{"formula": "dissociation of adsorbed CHCHCHC into adsorbed CCHCHC and an adsorbed H atom on Al-terminated γ-TiAl(110)", "xc": "r²SCAN+rVV10//rev-vdW-DF2", "remark": "the same calculation in rev-vdW-DF2 missed its lab check; the slab's lower magnetic state isn't used", "activation barrier from the adsorbed reactant [eV]": 0.65}
{"formula": "the reaction CNH2* → CNH* + H* on Mo(321)", "xc": "RPBE//rev-vdW-DF2", "activation barrier from the adsorbed reactant [eV]": 0.99}
{"formula": "reaction RuCp(CO)* → Ru(Cp)* + CO* on Ru(10-15)", "xc": "rev-vdW-DF2", "remark": "this method missed its lab check", "activation barrier from the adsorbed reactant [eV]": 0.28}
{"formula": "splitting of chemisorbed OSiO into adsorbed SiO and an oxygen adatom on Si-terminated CoSi₂(111)", "xc": "r²SCAN+rVV10//rev-vdW-DF2", "remark": "the same calculation in rev-vdW-DF2 missed its lab check", "activation barrier from the adsorbed reactant [eV]": 1.57}
{"formula": "the reaction Ir(CH2CHCH2)(CO)* → Ir(CH2CHCH2)* + CO* on Ir(111)", "xc": "optB88-vdW//rev-vdW-DF2", "remark": "the same calculation in rev-vdW-DF2 missed its lab check", "activation barrier from the adsorbed reactant [eV]": 0.19}
{"formula": "N₂H₄* → NH₂NH* + H* on Rh(111) precovered with 6.0 Cl/nm²", "case": "lateral cell area: 1.01 nm²", "xc": "RPBE//rev-vdW-DF2", "activation barrier from the adsorbed reactant [eV]": 1.25, "reverse activation barrier from the separately adsorbed products [eV]": 0.91, "energy of the transition state less that on the clean surface, both relative to the gas [eV]": 0.25}
{"formula": "dissociation of SiHOCH(CH₂N(CH₃)₂)(CH₃)* into dmap* and SiH* on Ni/Si-terminated NiSi(111)", "case": "dmap: 1-dimethylamino-2-propoxide", "xc": "r²SCAN+rVV10//rev-vdW-DF2", "remark": "the same calculation in rev-vdW-DF2 missed its lab check; the surface itself rearranges; the saddle has no imaginary mode on a rigid slab; the barrier may be too low, as DFT didn't follow the whole path", "activation barrier from the adsorbed reactant [eV]": 0.01}
{"formula": "reaction P2* → 2 P* on Ru/Si-terminated CsCl-type RuSi(110)", "xc": "RPBE//rev-vdW-DF2", "activation barrier from the adsorbed reactant [eV]": 0.51}
{"formula": "CH₃C(O)CHC(CH₂)O loss from surface-bound Co(CH₃C(O)CHC(CH₂)O), with both fragments remaining adsorbed, on Co/Si-terminated CoSi(100)", "xc": "r²SCAN+rVV10//rev-vdW-DF2", "remark": "the same calculation in rev-vdW-DF2 missed its lab check; the energy of spin polarization is rev-vdW-DF2's; may be too high, as its change with spin is borrowed; DFT didn't follow the whole path; the slab's lower magnetic state isn't used", "activation barrier from the adsorbed reactant [eV]": 1.44}
{"formula": "the reaction SiClN(CH3)2* → SiN(CH3)2* + Cl* on Si-terminated NbSi2(10-12)", "xc": "r²SCAN+rVV10//rev-vdW-DF2", "remark": "the same calculation in rev-vdW-DF2 missed its lab check", "activation barrier from the adsorbed reactant [eV]": 0.85}
{"formula": "reaction CH2C* → CH2* + C* on N-terminated ε-TaN(10-11)", "xc": "rev-vdW-DF2", "remark": "this method missed its lab check", "activation barrier from the adsorbed reactant [eV]": 2.04}
{"formula": "acac* → CH₃CCHC(CH₃)O* + O* on Al/Rh-terminated RhAl(110)", "case": "acac: acetylacetonate", "xc": "optB88-vdW//rev-vdW-DF2", "remark": "the same calculation in rev-vdW-DF2 missed its lab check", "activation barrier from the adsorbed reactant [eV]": 0.31}
{"formula": "reaction CH₃C(a) → CH₂C(a) + H(a) on RhSi(011) in the MnP structure with Si termination (axes b < a < c)", "xc": "optB88-vdW//rev-vdW-DF2", "remark": "the same calculation in rev-vdW-DF2 missed its lab check", "activation barrier from the adsorbed reactant [eV]": 0.66}
{"formula": "CH₂CCHCCH(a) → CH₂CCH(a) + CHC(a) at the Al-terminated RuAl(100) surface", "xc": "optB88-vdW//rev-vdW-DF2", "remark": "the same calculation in rev-vdW-DF2 missed its lab check", "activation barrier from the adsorbed reactant [eV]": 1.18, "energy of the transition state relative to the gas-phase reactant [eV]": -1.72}
{"formula": "SiCl₂OCH(CH₃)₂* → CH₃CH(CH₃)O* + SiCl₂* on the Si-terminated C49-TiSi₂(021) surface (a < c < b)", "xc": "RPBE//rev-vdW-DF2", "activation barrier from the adsorbed reactant [eV]": 0.42}
{"formula": "fragmentation of surface-bound Mo(NH₂)Br into surface-bound MoBr and NH₂ on the (001) face of beta-Mo₂N terminated by molybdenum and nitrogen", "xc": "RPBE//rev-vdW-DF2", "remark": "the program warned about an electronic state", "activation barrier from the adsorbed reactant [eV]": 1.21}
{"formula": "reaction Al(CH3CH(CH2)CH3)2(iPr-amd)* → Al(CH3CH(CH2)CH3)2* + iPr-amd* on Al/Co-terminated CoAl(110)", "case": "iPr-amd: N,N'-diisopropylacetamidinate", "xc": "optB88-vdW//rev-vdW-DF2", "remark": "the same calculation in rev-vdW-DF2 missed its lab check", "activation barrier from the adsorbed reactant [eV]": 0.35, "energy of the transition state relative to the gas-phase reactant [eV]": -1.10}
{"formula": "CF₃C(O)₂CHC(O)CF₂O* → CF₃C(O)₂CHC(O)CFO* + F* on Cu(111)", "xc": "r²SCAN+rVV10//rev-vdW-DF2", "remark": "the same calculation in rev-vdW-DF2 missed its lab check; the saddle is mainly another motion than the bond's breaking", "activation barrier from the adsorbed reactant [eV]": 0.29}
{"formula": "SiH₂Cl₂* → SiHCl₂* + H* on W(110)", "xc": "optB88-vdW//rev-vdW-DF2", "remark": "the same calculation in rev-vdW-DF2 missed its lab check; it probably has a faster way to split", "activation barrier from the adsorbed reactant [eV]": 0.05, "energy of the transition state relative to the gas-phase reactant [eV]": -2.51}
{"formula": "SiCl₂CH₃* → SiClCH₃* + Cl* step on the Si-terminated PtSi(011) slab (axes b < a < c)", "xc": "optB88-vdW//rev-vdW-DF2", "remark": "the same calculation in rev-vdW-DF2 missed its lab check", "activation barrier from the adsorbed reactant [eV]": 0.46}
{"formula": "the reaction SiFI* → SiI* + F* on Si-terminated NiSi2(111)", "xc": "optB88-vdW//rev-vdW-DF2", "remark": "the same calculation in rev-vdW-DF2 missed its lab check; only an estimate, as no saddle converged", "activation barrier from the adsorbed reactant [eV]": 0.68}
{"formula": "splitting of chemisorbed SiCl₂I₂ into adsorbed SiClI₂ and a chlorine adatom on Si-terminated Mo₃Si(110)", "xc": "RPBE//rev-vdW-DF2", "remark": "the barrier may be too low, as DFT didn't follow the whole path", "activation barrier from the adsorbed reactant [eV]": 0.42, "energy of the transition state relative to the gas-phase reactant [eV]": -0.18}
{"formula": "splitting of surface-bound SiH₂Cl into surface-bound SiH₂ and one chlorine adatom on the molybdenum/silicon-terminated (110) face of tetragonal MoSi₂", "xc": "rev-vdW-DF2", "remark": "this method missed its lab check", "activation barrier from the adsorbed reactant [eV]": 0.07}
{"formula": "C₂H₅* → C₂H₄* + H* on Si/Ti-terminated Ti₅Si₃(0001)", "xc": "r²SCAN+rVV10//rev-vdW-DF2", "remark": "the same calculation in rev-vdW-DF2 missed its lab check; run without spin, with rev-vdW-DF2's change with spin added; the program warned about an electronic state; the barrier may be too low, as DFT didn't follow the whole path", "activation barrier from the adsorbed reactant [eV]": 0.94}